Simulation summary

S dopant occupying void site 2, surrounded by 1 Ti, 2 Ge and 2 Si atoms, in the film of amorphous-Ti0.62(Si,Ge)0.38-on-Si0.5Ge0.5 contact sample 3 | PET-MAD (a learned potential, unrelaxed) | segregation energy from the bulk: 2.24 eV
S substituting for Si in the film (site 8, 5 Ti and 3 Si neighbors) of the amorphous Ti0.50Si0.50/Si contact (wide sample 9) | PET-MAD (a learned potential, unrelaxed) | segregation energy from the bulk: -0.734 eV
substitutional Se on Si site 1 of plane 2, with 4 Si nearest neighbors, in sample 19 of an amorphous Ti0.50Si0.50 contact to Si | r2SCAN (our DFT code, unrelaxed) | segregation energy from the bulk: -1.43 eV | shift of the electron barrier: -0.375 eV
Ga_Si in the film at the a-Ti0.50Si0.50/Si interface (sample 15, site 8, neighbors: 7 Ti, 2 Si) | r2SCAN (our DFT code, on VASP's structure) | segregation energy from the bulk: -0.38 eV | shift of the electron barrier: -0.0323 eV
Ga substituting for Si in atomic plane 2 of the interface between amorphous Ti0.33(Si,Ge)0.67 and Si0.5Ge0.5 (site 1, coordinated by 2 Ge and 2 Si, sample 2) | r2SCAN (VASP, relaxed) | segregation energy from the bulk: 0.019 eV | shift of the electron barrier: 0.305 eV | volume added by the dopant: 0.338 Å³
Sb_Si defect coordinated to 2 Ti and 3 Si at site 4 in plane 2 of Si/a-Ti0.50Si0.50 junction sample 23 | r2SCAN (VASP, unrelaxed) | segregation energy from the bulk: -1.77 eV | shift of the electron barrier: -0.254 eV
a-Ti0.62(Si,Ge)0.38/Si0.5Ge0.5 contact sample #3 with Si-site Sb (plane 1, site #1, neighbors 3 × Ti, 2 × Ge, 1 × Si) | HSE06 + SOC | segregation energy from the bulk: -1.48 eV | shift of the electron barrier: -0.0393 eV
substitutional B on Si site 1 of plane 2, with 4 Si nearest neighbors, in sample 1 of an amorphous Ti0.33Si0.67 contact to Si | PET-MAD (a learned potential, unrelaxed) | segregation energy from the bulk: -0.134 eV
P for Ge in plane 2 (site 1, with 2 Ge and 2 Si as neighbours) at a contact of amorphous Ti0.50(Si,Ge)0.50 on Si0.5Ge0.5, sample 2 | r2SCAN (VASP, relaxed) | segregation energy from the bulk: -0.448 eV | shift of the electron barrier: -0.108 eV | volume added by the dopant: -1.24 Å³
sample 20 of the a-Ti0.50(Si,Ge)0.50/Si0.5Ge0.5 contact stack with Se in place of Ge in the film (site 2, coordination shell of 2 Ti, 2 Ge and 2 Si) | PET-MAD (a learned potential, unrelaxed) | segregation energy from the bulk: -1.56 eV
As dopant occupying void site 2, surrounded by 2 Ti, 4 Ge and 2 Si atoms, in the film of amorphous-Ti0.50(Si,Ge)0.50-on-Si0.5Ge0.5 contact sample 21 | r2SCAN (VASP, relaxed) | segregation energy from the bulk: -1.27 eV | shift of the electron barrier: 0.083 eV | volume added by the dopant: 19.5 Å³
Al_Si in the film at the a-Ti0.50Si0.50/Si interface (sample 6, site 4, neighbors: 6 Ti, 1 Si) | r2SCAN (VASP, unrelaxed) | segregation energy from the bulk: -0.502 eV | shift of the electron barrier: 0.0467 eV
B for Si in plane 2 (site 1, with 1 Ge and 3 Si as neighbours) at a contact of amorphous Ti0.50(Si,Ge)0.50 on Si0.5Ge0.5, sample 13 | r2SCAN (our DFT code, unrelaxed) | segregation energy from the bulk: -0.131 eV | shift of the electron barrier: 0.253 eV
wide model 5 of the a-Ti0.50Si0.50/Si interface with P_Si in plane 4 (site 7, 4 Si in the first shell) | r2SCAN (VASP, relaxed) | segregation energy from the bulk: -0.389 eV | shift of the electron barrier: -0.471 eV | volume added by the dopant: -2.07 Å³
As_Si defect coordinated to 3 Ti and 3 Si at site 4 in plane 2 of Si/a-Ti0.50Si0.50 junction sample 14 | PET-MAD (a learned potential, unrelaxed) | segregation energy from the bulk: 0.0446 eV
Sn for Si in plane 2 (site 3, with 2 Ti and 3 Si as neighbours) at a contact of amorphous Ti0.50Si0.50 on Si, sample 23 | r2SCAN (VASP, relaxed) | segregation energy from the bulk: -0.212 eV | shift of the electron barrier: -0.0737 eV | volume added by the dopant: 8.09 Å³